Simulation summary

Ba1 Ni1 O3 [P6₃mc, hexagonal] (-3% uniaxial strain along [11-20]) was studied in DFT-HSE06, where its calculated band gap equals 3.07 eV.